{"compound": "CoSn-type RhPb(101̄0) surface", "system": "half a layer of RhPb termination above Pb", "method": "r2SCAN meta-GGA", "surface relaxation Δz of the outer Rh atoms (relative to the slab center, outward positive) [Å]": -0.15, "surface relaxation Δz of the outer Pb atoms (relative to the slab center, outward positive) [Å]": -0.16}
{"compound": "magnesium arsenide", "space_group": "Ia3̄, No. 206", "system": "C_As, 8a site (0, 0, 0), most favorable growth conditions for the defect", "method": "r²SCAN with HSE06 band edges", "remark": "further charges may be stable", "formation energy in the +1 charge state with the Fermi level at the valence band maximum [eV]": 3.27, "formation energy in the 0 charge state with the Fermi level at the valence band maximum [eV]": 2.33, "formation energy in the -1 charge state with the Fermi level at the valence band maximum [eV]": 2.57}
{"compound": "t-hafnium oxide", "system": "Hfᵢ", "method": "HSE06 hybrid DFT", "remark": "further charges may be stable", "trap level E_t − E_v (+/0) [eV]": 4.79, "trap depth E_c − E_t (+/0) [eV]": 1.58}
{"compound": "Ir3Sn7", "space_group": "Im-3m", "system": "(110) surface, ending in Sn over IrSn2", "method": "r2SCAN meta-GGA", "WF [eV]": 4.3}
{"compound": "MgHgZn2S4", "space_group": "I-42m", "system": "Li on Hg's site", "method": "r²SCAN with HSE06 band edges", "remark": "further charges may be stable", "number of unpaired electrons per defect of charge 0": 1, "number of unpaired electrons per defect of charge -1": 0.00}
{"compound": "SrCu₂SiS₄(001) surface", "space_group": "I4̄2m, No. 121", "system": "half a layer of Cu termination above 2 S, from the bulk band edges", "method": "r2SCAN meta-GGA", "EA [eV]": 3.3}
{"compound": "Ba₂Si₅N₈", "space_group": "Pmn2₁, No. 31", "system": "K_Ba, Wyckoff position 2a (0, 0.14, 0.37)", "method": "r²SCAN with HSE06 band edges", "remark": "further charges may be stable", "number of unpaired electrons per defect of charge 0": 1, "number of unpaired electrons per defect of charge -1": 0.00}
{"compound": "Cu₂MgSiS₄(001) surface", "space_group": "I4̄2m, No. 121", "system": "half a layer of Cu termination above 2 S, from the bulk band edges", "method": "HSE06 hybrid DFT", "VBM depth below vacuum [eV]": 5.6}
{"compound": "K₂CuNbS₄(010) surface", "space_group": "Fddd, No. 70", "system": "2 S termination above K₂CuNb", "method": "r²SCAN+rVV10", "filled surface-state position with respect to the VB maximum [eV]": 0.62, "half the trace of the surface stress tensor (tensile positive) [N/m]": -0.2}
{"compound": "Hg₂Cd₃SeS₄(1110) surface", "space_group": "I4̄m2, No. 119", "system": "Hg₂Cd₃SeS₄ termination above Hg₂Cd₃SeS₄, from the bulk band edges", "method": "r²SCAN+rVV10", "VBM depth below vacuum [eV]": 5.8}
{"compound": "titanium borate(111) surface", "space_group": "C2/c, No. 15", "system": "O termination above TiBO", "method": "r²SCAN+U", "surface relaxation Δz of the outer O atoms (relative to the slab center, outward positive) [Å]": -0.08}
{"compound": "Y2Si9B36C", "space_group": "Cm", "system": "(20-1) surface, ending in half a plane of Y over Si, from the bulk band edges", "method": "r2SCAN meta-GGA", "VBM depth below vacuum [eV]": 4.8}
{"compound": "Ga4SnO8", "space_group": "C2/m", "system": "(001) surface, ending in O over Ga", "method": "r2SCAN meta-GGA", "filled surface-state position with respect to the VB maximum [eV]": 1.26, "half the trace of the surface stress tensor (tensile positive) [N/m]": 1.9}
{"compound": "ordered Hf₀.₅Zr₀.₅O₂", "space_group": "Pc, No. 7", "system": "Ta_Hf–La_Zr, chemically ordered alloy", "method": "PBE0", "trap level E_t − E_v (+/0) [eV]": 0.96, "trap level E_t − E_v (0/−) [eV]": 5.18}
{"compound": "LiCa₂InGe₂(001) surface", "space_group": "Pnma, No. 62", "system": "LiCaGe termination above In, from the bulk band edges", "method": "r2SCAN meta-GGA", "EA [eV]": 2.7}
{"compound": "2H-WSe2", "space_group": "P63/mmc", "system": "Cl on Se's site next to Mo on W's site", "method": "HSE06 hybrid DFT", "remark": "shallow levels aren't counted", "max. stable charge state [e]": 1, "lowest stable charge state q_min [e]": 0}